The band of the bend of OH bonded to Si (the lower in wavenumber of 2 such; one mode per cell) at the reacting site after the step O-Ru(C5H5)* + H2O + H2O → O-Ru(OH)* + CpH + H2O (earlier: RuCp2 binds at O-H and loses Cp as CpH) on α-cristobalite SiO2(101) with 4.9 single silanols per nm² (1.6 nm² cell) was studied in GGA-PBEsol (remark: such values missed their lab check in r2SCAN+rVV10; the product may have lower forms), where its harm. freq. equals 950 cm^-1. Within rev-vdW-DF2, the band of the Ge-H stretch of GeH bonded to three Ge (5 modes per cell) at the reacting site before the step Ge-H* + SiMe3(NMe2) → Ge-SiMe3* + HNMe2 on H/Ge(111) at 1 ML coverage (one H atop each surface Ge) (in-plane cell area of 1.2 nm²) is found to have a harmonic vibrational frequency (intensity-weighted average) of 1958 cm^-1. Within rev-vdW-DF2, the band of the skeletal bend at N bonded to two C, Ga and Hf (mixed with the skeletal bend at Ga bonded to four N; one mode per cell) at the reacting site after the step Hf(NMe2)4 → Hf(NMe2)3* + NMe2* on adsorbate-free GaN(10-10) (in-plane cell area of 1.0 nm²) (remark: the product may have lower forms) is found to have a harm. freq. of 467 cm^-1. The band of the bend of GeH bonded to three Si (2 modes per cell) at the reacting site after the step NH3(g) → NH2* + H* (at neighbouring atoms of two dimers in one row (bare Ge and bare Ge)) on pristine Si(001)(2×1) (in-plane cell area of 2.4 nm²) was studied in r2SCAN+rVV10 (remark: the product may have lower forms), where its harmonic vibrational frequency (intensity-weighted average) equals 556 cm^-1 and its vibrational wavenumber in the harmonic approximation with hydrogen exchanged for deuterium equals 396 cm^-1. The band of the O-H stretch of hydrogen-bonded OH bonded to two Al (the higher in wavenumber of 2 such; one mode per cell) on amorphous Al2O3 with 7.2 OH per nm² (1.1 nm² cell) was studied in GGA-PBEsol (remark: such values missed their lab check in r2SCAN+rVV10; one small patch, and a learned potential made the glass), where its harm. freq. equals 3331 cm^-1. Within GGA-PBEsol, the band of the rock of NH2 bonded to Si (2 modes per cell) at the reacting site after the step N-H* + SiPh(OMe)3 → N-SiPh(OMe)2* + MeOH on β-Si3N4(0001) with 6.0 NH2/nm² and 6.0 NH/nm² (in-plane cell area of 1.5 nm²) (remark: such values missed their lab check in r2SCAN+rVV10; the product may have lower forms) is found to have a harmonic vibrational frequency (intensity-weighted average) of 903 cm^-1. Within r2SCAN+rVV10, the band of the C-H stretch of CH3 bonded to Si (one mode per cell) at the reacting site after the step SiMe3Cl → SiMe3* + Cl* on adsorbate-free (-111) face of monoclinic-phase HfO2 (in-plane cell area of 1.3 nm²) (remark: such values missed their lab check in r2SCAN+rVV10; the product may have lower forms) is found to have a harm. freq. of 3057 cm^-1, a fundamental frequency in the Morse oscillator model of 2930 cm^-1 and a vibrational wavenumber in the harmonic approximation with hydrogen exchanged for deuterium of 2250 cm^-1. The band of the in-plane vibration of H bonded to three Ir (the 3rd highest in wavenumber of 3 such; one mode per cell) at the reacting site after the step SiH3* → SiH2* + H* (earlier: SiH4 dissociates at its bond to H) on bare Ir(111) (1.0 nm² cell) was studied in GGA-PBEsol (remark: such values missed their lab check in r2SCAN+rVV10; one H had left the Si atom beforehand, which the equation doesn't show; the product may have lower forms), where its harm. freq. equals 444 cm^-1.